{"formula": "Mn2NiPt8", "sg": "C2/m, #12", "xc": "r2SCAN meta-GGA", "electric field gradient asymmetry η at the manganese nucleus": 0.12}